Formula; Symmetry; Method; Real part of the dielectric function at 633 nm; Imaginary part of the dielectric function at 633 nm
La₂ScHfP₄; #10; r²SCAN; 11; 9.1